First-principles data

zinc(II) oxide (ZnO), point defect Rh_{Zn}, uncharged, 3 unpaired e⁻ by r2SCAN → Rh off-site displacement Δr 0.01 Å